Calculated properties

Compound	Space group	Case	Method	Atomic volume [Å3/atom]
SrCoO6Cl	P312	-	PET-OMat-S (machine-learned potential)	12
Rb2MgI3Cl	Immm	-	r2SCAN meta-GGA	39
ordered Ga0.2In0.8As0.6P0.4	R3m	pressurized to 1 GPa	GFN1-xTB (tight binding)	26
ScRhNiCu	F-43m	-	r2SCAN meta-GGA	14